Formula; Method; Theoretical smallest direct gap [eV]; experiment
NiAs-type magnesium selenide; DSH; 3.827; MgSe (zincblende, F-43m): band gap 4.0 eV